Calculated properties

HSE06 gives Ag on the Ga site in monoclinic gallium oxide (charge 0, spin 1, on the Ga site with 6 O at a mean 2.00 Å, about Cs symmetry, nucleus: Ga with 4 O at 1.83 to 1.86 Å, 3.36 Å from the atom with the most spin, mean of 2 alike) (remark: the isotropic part lacks core polarization) an isotropic ⁶⁹Ga hyperfine coupling a of -10.5 MHz and an axial ⁶⁹Ga hyperfine coupling b (A∥ = a + 2b) of 1.05 MHz. RPBE//rev-vdW-DF2 predicts that the reaction RuCl2(CO)3* + Al* → RuCl(CO)3* + AlCl* on Ru(0001) precovered with 13.2 Al per nm² (1.59 nm² cell) (remark: an adsorbed state may be short-lived; it may split as it lands; the surface itself rearranges; the search may have missed a lower arrangement of the layer; only an estimate, as no saddle converged) has an activation barrier from the separately adsorbed reactants of 0.02 eV. r²SCAN predicts that Pt on Nb's site in amorphous NbN (mean over sites) (remark: not checked against measurements; a learned potential made the glass; some hops don't start from their lowest state; some hops differ from the host atom's; sites were chosen for an easy hop of the host's atom) has a binding energy to a neighbouring Nb vacancy (positive if they attract) of -0.26 eV and an activation energy of the vacancy hop relative to Nb's own (barrier difference less binding) of -0.98 eV. r²SCAN with HSE06 band edges gives Mn on the Si site in silicon carbodiimide nitride (#41) (remark: a further charge may be stable; this method missed its lab check) a highest stable charge of 1 e and a lowest stable charge of -2 e. r²SCAN+rVV10//rev-vdW-DF2 gives HCOOH* → HCO* + OH* on CO-precovered Mo(110) (10.7 CO/nm²) (1.12 nm² cell) (remark: the same calculation in rev-vdW-DF2 missed its lab check on clean surfaces' barriers; the barrier may be too high, as the path starts above the reactants' lowest state; any barrier to entering the layer is left out) an energy of the transition state relative to the gas-phase reactant of -0.24 eV. rev-vdW-DF2//r²SCAN+rVV10 predicts that the reaction O-H* + O-Ti(NMe2)3* → (O)2Ti(NMe2)2* + HNMe2 (later ligand exchange; following O-H* + Ti(NMe2)4 → O-Ti(NMe2)3* + HNMe2; the grafted Ti is bonded to one O and one OH of the surface) on hydroxylated (0001) slab of hexagonal La2O3 bearing 10.0 OH per square nanometer of surface (1.20 nm² cell) (remark: not checked against measurements; other bonds change too) has a reaction energy (to the separated products) of -0.07 eV. harmonic transition-state theory on rev-vdW-DF2 gives the reaction Ir(hfac)(CO)2* → Ir(CF3C(O)CC(CF3)O)(CO)2* + H* on Ir(111) precovered with 11.2 Al per nm² (1.61 nm² cell, hfac: hexafluoroacetylacetonate) (remark: this method missed its lab check on clean surfaces' barriers; the surface itself rearranges; it may split as it lands; the layer rearranges into a higher form than its reference, and a lower one may exist; the search may have missed a lower arrangement of the layer; only an estimate, as no saddle converged; may be too fast, as any rise to the separated fragments isn't counted; further bonds break past the saddle) a log10 of the forward rate constant in s⁻¹ (200 °C) of -9.0, a log10 of the forward rate constant in s⁻¹ (300 °C) of -5.0 and a log10 of the forward rate constant in s⁻¹ (400 °C) of -2.2. PBE0-D3(BJ)//ωB97X-D3(BJ) gives the gas-phase dissociation TeMePh → TeMe + Ph (remark: not checked against measurements) a bond dissociation energy at 0 K of 2.64 eV. HSE06 on r²SCAN geometries gives an O atom (bonded to 3 In and 1 Zn; 3.13 Å from the defect) at an O vacancy with one H 4.1 Å away (charge -1; as H on metal; the missing O was bonded to 2 In and 2 Zn; the metals nearest to the vacant site are Zn at 1.6 Å, In at 1.8 Å, In at 2.5 Å, In at 3.1 Å and Zn at 3.3 Å) in amorphous indium zinc oxide with an atomic In:Zn ratio of 1:1 (remark: such values missed their lab check; a learned potential made the glass; metals trap two of the electrons, and in HSE06 such forms are almost never as stable as charge +1) a quadrupole coupling C_Q of ¹⁷O of -4.05 MHz. r²SCAN gives Sb on the Al site in rhombohedral lanthanum aluminate (charge +2, atom: O with 1 Al at 1.93 Å, 1 Sb at 1.95 Å and 4 La at 2.54 to 3.04 Å, 1.9 Å from the defect) a Bader charge of O (ground state) of -1.44 e and a change in the Bader charge of O (from the perfect crystal) of 0.11 e. transition-state theory on HSE06-D3(BJ)//r²SCAN+rVV10 predicts that the etch step (*Si)(*SiH)2Si(OCH3) + HCl(g) → (*Si)(*SiH)SiCl(OCH3) + *SiH2 (HCl breaking the Si-Si chain bond) on Si(110), with one H on each top Si atom (1.25 nm² cell) (remark: r2SCAN+rVV10 missed its lab check on barriers) has a log10 of the rate of crossing the barrier in s⁻¹ (from the gas at 1 Torr, per free site, 25 °C) of -21.5, a log10 of the rate of crossing the barrier in s⁻¹ (from the gas at 1 Torr, per free site, 250 °C) of -11.0, a log10 of the rate of crossing the barrier in s⁻¹ (from the gas at 1 Torr, per free site, 600 °C) of -5.3, a log10 of the rate constant of crossing the barrier in s⁻¹ (from the adsorbed state, 25 °C) of -15.4 and a log10 of the rate constant of crossing the barrier in s⁻¹ (from the adsorbed state, 250 °C) of -3.4. r²SCAN on HSE06 geometries predicts that Ba on Hf's site next to S on O's site in monoclinic HfO2 (P21/c) (charge -1, spin 1/2, on the O site with 3 Hf at a mean 2.08 Å, about C1 symmetry, nucleus: O with 4 Hf at 2.14 to 2.29 Å, 2.89 Å from the atom with the most spin) (remark: this charge is never the stable one) has a quadrupole coupling eQVzz/h of ¹⁷O of -1.08 MHz and a net spin on the atom (in its Voronoi cell) of 0.013 electrons. r²SCAN gives interstitial S (S_i) diffusion in disilicon dinitride oxide (#36) (path: the lowest for long-range travel along one line, charge 0) (remark: a rival form or path lies close; not checked against measurements) a migration volume (positive if pressure raises the barrier) of 10.8 Å³, a slope of the migration barrier with tensile biaxial strain in the (001) plane of -233 meV/% and a slope of the migration barrier with tensile strain under uniaxial stress along [100] of -181 meV/%. RPBE//rev-vdW-DF2 predicts that c-CH2CH2CHCHCH/Rh(100) (remark: the same calculation in rev-vdW-DF2 missed its lab check) has a formation energy (against CH4(g) and H2(g)) of 5.32 eV. PBEsol gives antipolar orthorhombic (Pbca) HfO2 doped with 12.5 cat.% Gd, charge-compensated by oxygen vacancies on 3.12% of the O sites (clamped to the polar phase's (111) plane at +2% biaxial strain, in its own lowest orientation, one quasi-random Hf28Gd4O62 cell) (remark: not checked against measurements; 4f levels left out) a calculated band gap (counting any defect levels) of 4.03 eV. HSE06//r²SCAN+rVV10 gives a rearranged form of fluorinated α-Al2O3(1-102), with terminal F and bridging F, after replacing 3.3 O per nm² by 2 F each (1.22 nm² cell) (remark: a rebuilt layer, which a real surface needn't reach) a highest occupied level of the slab's upper half (relative to vacuum) of -9.78 eV and a lowest unoccupied level of the slab's upper half (relative to vacuum) of -2.50 eV. HSE06 gives an In dangling bond (backed by two As and one O) with added F near the interface of Al2O3 on In-terminated InAs(001) (0.5 Å into the InAs from interface 2, the lower cation-terminated (001) face of InAs against Al2O3) (remark: one site in one model; shallow levels aren't counted; a lower structure may be missing; the passivant also bonds to other atoms; includes a wider rearrangement of the stack) a stable charge across the gap of InAs of 0.00 e. PBEsol ΔSCF on HSE06 geometries gives a Si atom (bonded to 4 O at 1.61 to 1.62 Å; bonded to the added O; 3.4 Å into the amorphous SiO2 from the interface) at interstitial O (charge -1; spin moment 1 μB; 4.1 Å into the amorphous SiO2 from the interface) in a stack of SiO2 on Si(001) under 1.5% biaxial compression (remark: atoms' shifts narrowly missed their lab check; one small model of the interface; the mean of any spin-split line; includes a wider rearrangement of the stack; atoms move off their sites; a lower structure may be missing; the frozen core made Si's shifts 12% too large in test molecules; not converged with the cell's size) a core-level Si 2p binding-energy shift (relative to the same atom without the defect) of -0.32 eV. harmonic transition-state theory on r²SCAN+rVV10//rev-vdW-DF2 predicts that the reaction O2* → 2 O* on Al-terminated D023-ZrAl3(110) (remark: the same calculation in rev-vdW-DF2 missed its lab check on barriers; it probably has a faster way to split; no saddle, as the path falls straight to the products; a reactant or product has no intact minimum) has a log10 of the backward rate constant in s⁻¹ (300 °C, per site at unit coverages) of -35.6. r²SCAN with HSE06 band edges predicts that P on the O site in alpha-niobium dioxide (#88) (on the 16f site with 3 Nb neighbours at a mean 2.04 Å, with the pure elements as reservoirs) (remark: a lower state may be missing; not checked against measurements) has a formation energy with Fermi level in mid gap of 6.12 eV and a most stable charge with Fermi level in mid gap of 1 e. binary-encounter-Bethe (BEB) theory on G0W0 levels//ωB97X-D3(BJ) predicts that gaseous Al(OH)3 (name: trihydroxoaluminium) (remark: not checked against measurements) has a total electron-impact ionization cross section at 200 eV of 7.12 Å², a total electron-impact ionization cross section at 500 eV of 4.38 Å² and a total electron-impact ionization cross section at 1000 eV of 2.71 Å². RPBE//r²SCAN+rVV10 gives the removal of one surface atom as TiBr4(g) on rearranged form of bare C54-TiSi2(001), after adsorbing 15.3 Br per nm² (1.57 nm² cell) (remark: not checked against measurements; a lower structure may exist; a rebuilt layer, which a real surface needn't reach; an upper bound; r2SCAN+rVV10's magnetism here may be an artefact) a removal energy (at the easiest site found, with any ligands taken from the surface) of 0.36 eV. HISS predicts that an O vacancy in amorphous InGaZnO4 of low density (4.75 g/cm³) (31 sampled sites that can trap electrons, Fermi level at the conduction band minimum) (remark: a learned potential made the glass; not checked against measurements) has a share of sites whose stable charge is 0 of 90 % and a share of sites whose stable charge is +2 of 10 %. r²SCAN+rVV10 gives the reaction O-H* + Si(OMe)4 + H2O → O-Si(OMe)3* + MeOH + H2O (first ligand exchange) on hydroxylated α-cristobalite SiO2(101) (single silanols, 4.9 OH/nm²) (1.63 nm² cell) (remark: the saddle covers only part of the step; charges from the smooth valence density) a Bader charge of the reacting Si atom at the transition state of 3.23 e.